DFT results

formula  case  theory  remark  dopant or impurity segregation energy, bulk Ir substitutional site as zero (negative if trapped) [eV]
Pt at the Ir Σ11 (113) symmetric tilt GB with [1-10] tilt axis (fcc)  substituting for Ir 1.3 Å from the boundary plane, one solute atom per 0.86 nm²  r²SCAN  this method missed its lab check  -0.11